Calculated properties

LDA run on Bi2Sb2SeTe5, Sb-site Ge in a sheet, site fraction 1/4 finished: work function = 5.37 eV
PBE+rVV10L run on tetragonal dinickel boride (Ni2B) in I4/mcm, #140, (101) face, 4.8-Å-thick slab finished: work function = 5.05 eV
PW91 run on cubic scandium(III) nitride(001), 17.9-Å-thick slab finished: work function = 3.29 eV
optB86b-vdW run on orthorhombic WTaGeSi3(010) in Amm2, #38, 9.2-Å-thick slab finished: work function = 4.49 eV
optB88-vdW run on orthorhombic Mo2WSi6(001) in C222, #21, 19.9-Å-thick slab finished: work function = 4.55 eV
LDA run on tetragonal AgTi2(001) in I4/mmm, #139, 17.8-Å-thick slab finished: work function = 4.27 eV
PW91 run on Al2CoIr, (110) film, t ≈ 8 Å, outermost Al atoms replaced with Ag finished: work function = 4.83 eV
PBEsol run on Au, (111) film, about 7 Å thick, with Ni for the outermost Au finished: work function = 4.87 eV
PBEsol run on V2CN in P4/mmm, (110) surface, 10.3 Å film finished: work function = 4.22 eV
SCAN run on tetragonal Al2Ga3As3Sb2(100) in I-4m2, #119, 6.3-Å-thick slab finished: work function = 4.98 eV
PBEsol run on Nb2VSi6 in C222, (001) surface, 19.5 Å film finished: work function = 3.94 eV
PBEsol run on WMo2, (001) film, about 13 Å thick ({110} on the underlying cubic axes), with Co for the outermost Mo finished: work function = 4.35 eV
r2SCAN run on AgSc, (110) film, t ≈ 7 Å, outermost Sc atoms replaced with Zn finished: work function = 4.17 eV
PBE run on PdNiGe2 in Pmn21, (100) surface, 7.1 Å film finished: work function = 4.48 eV
PBEsol run on B2 FeV(110), 12.0-Å-thick slab finished: work function = 4.55 eV
rev-vdW-DF2 run on fcc cobalt metal(001), 5.2-Å-thick slab finished: work function = 5.01 eV; vs lab value: Co (fcc, Fm-3m): work function = 5 eV